DFT results

1. TlLuTe2 [R-3m]: r²SCAN + spin-orbit coupling (remark: The undoped crystal's own electrons and holes change the coefficient by 10 μV/K or more up to 10¹⁸ per cm³ at 900 K, and the second set's often at heavier doping and lower temperature too. Those values hang on the gap, and on giving electrons and holes the same relaxation time. r2SCAN usually makes a gap too narrow. HSE06 gives these bands a gap of 0.79 eV) intrinsic Seebeck coefficient at 300 K 360 μV K⁻¹
2. MgSr₂AsP [Cmc2₁]: HSE06 + spin-orbit coupling intrinsic Seebeck coefficient along the b axis at 900 K -211 μV K⁻¹
3. MoGa₂O₆ [P4₂/mnm]: HSE06 + spin-orbit coupling Seebeck coefficient along c at zero doping and T = 900 K -922 μV K⁻¹
4. Cu₂P₇ [C2/m]: r²SCAN + spin-orbit coupling (remark: The undoped crystal's own electrons and holes change the coefficient by 10 μV/K or more up to 10¹⁸ per cm³ at 900 K, and the second set's often at heavier doping and lower temperature too. Those values hang on the gap, and on giving electrons and holes the same relaxation time. r2SCAN usually makes a gap too narrow) Seebeck coefficient along the maximum-conductivity direction at zero doping and T = 600 K 105 μV K⁻¹, Seebeck coefficient α without doping (second most conductive axis, T = 600 K) 11 μV K⁻¹
5. SnBiBS₄ [P2₁]: HSE06 + spin-orbit coupling Seebeck coefficient α without doping (second most conductive axis, T = 900 K) -454 μV K⁻¹
6. RuSbAs [Pmn2₁]: HSE06 + spin-orbit coupling intrinsic Seebeck coefficient at 300 K 258 μV K⁻¹, intrinsic Seebeck coefficient at 600 K 147 μV K⁻¹, intrinsic Seebeck coefficient at 900 K 93 μV K⁻¹
7. Cd₂Ba₂As₃ [C2/m]: r²SCAN + spin-orbit coupling (remark: The undoped crystal's own electrons and holes change the coefficient by 10 μV/K or more up to 10¹⁹ per cm³ at 600 K and up to 10¹⁹ at 900 K, and the second set's often at heavier doping and lower temperature too. Those values hang on the gap, and on giving electrons and holes the same relaxation time. r2SCAN usually makes a gap too narrow. HSE06 gives these bands a gap of 0.65 eV) intrinsic Seebeck coefficient at 300 K -88 μV K⁻¹
8. alpha-AuSe: r²SCAN + spin-orbit coupling (remark: The undoped crystal's own electrons and holes change the coefficient by 10 μV/K or more up to 10²¹ per cm³ at 300 K, up to 10²¹ at 600 K and up to 10²¹ at 900 K, and the second set's often at heavier doping and lower temperature too. Those values, of which some even have their sign reversed, hang on the overlap, and on giving electrons and holes the same relaxation time. r2SCAN can close a real gap. HSE06 gives these bands no gap) undoped Seebeck coefficient along the third-best conducting direction at 300 K 7 μV K⁻¹
9. příbramite (CuSbSe₂): r²SCAN + spin-orbit coupling (remark: The undoped crystal's own electrons and holes change the coefficient by 10 μV/K or more up to 10¹⁸ per cm³ at 600 K and up to 10²⁰ at 900 K, and the second set's often at heavier doping and lower temperature too. Those values, of which some even have their sign reversed, hang on the gap, and on giving electrons and holes the same relaxation time. r2SCAN usually makes a gap too narrow) Sa (undoped, 300 K) -725 μV K⁻¹, intrinsic Seebeck coefficient along the b axis at 300 K -750 μV K⁻¹
10. VHgO₃ [P-1]: r²SCAN + spin-orbit coupling intrinsic Seebeck coefficient at 900 K 450 μV K⁻¹
11. GeSi₂As₃ [C2/m]: HSE06 + spin-orbit coupling Seebeck coefficient along the maximum-conductivity direction at zero doping and T = 600 K 11 μV K⁻¹
12. ordered HgTe₀.₈Se₀.₂ [R3m]: r²SCAN + spin-orbit coupling (remark: The undoped crystal's own electrons and holes change the coefficient by 10 μV/K or more up to 10¹⁹ per cm³ at 300 K, up to 10²⁰ at 600 K and up to 10²⁰ at 900 K, and the second set's often at heavier doping and lower temperature too. Those values, of which some even have their sign reversed, hang on the overlap, and on giving electrons and holes the same relaxation time. r2SCAN can close a real gap. HSE06 gives these bands no gap) Seebeck coefficient along c at zero doping and T = 300 K -94 μV K⁻¹, Seebeck coefficient along c at zero doping and T = 600 K -45 μV K⁻¹, Seebeck coefficient along c at zero doping and T = 900 K -5 μV K⁻¹
13. Ba2AgCuS2F2 [P-4m2]: r²SCAN + spin-orbit coupling intrinsic Seebeck coefficient at 900 K -641 μV K⁻¹
14. TaO2 [I41/a]: r²SCAN + spin-orbit coupling (remark: The undoped crystal's own electrons and holes change the coefficient by 10 μV/K or more up to 10¹⁹ per cm³ at 600 K and up to 10²⁰ at 900 K, and the second set's often at heavier doping and lower temperature too. Those values, of which some even have their sign reversed, hang on the gap, and on giving electrons and holes the same relaxation time. r2SCAN usually makes a gap too narrow. HSE06 gives these bands a gap of 1.32 eV; The holes are so heavy that they may hop rather than move in bands, which the calculation assumes) intrinsic Seebeck coefficient at 300 K -433 μV K⁻¹
15. Ba2ZrTaS6 [P21/c]: r²SCAN + spin-orbit coupling (remark: The undoped crystal's own electrons and holes change the coefficient by 10 μV/K or more up to 10²¹ per cm³ at 300 K, up to 10²¹ at 600 K and up to 10²¹ at 900 K, and the second set's often at heavier doping and lower temperature too. Those values, of which some even have their sign reversed, hang on the overlap, and on giving electrons and holes the same relaxation time. r2SCAN can close a real gap. HSE06 gives these bands no gap) Seebeck coefficient along the maximum-conductivity direction at zero doping and T = 300 K -9 μV K⁻¹, Seebeck coefficient α without doping (second most conductive axis, T = 600 K) -19 μV K⁻¹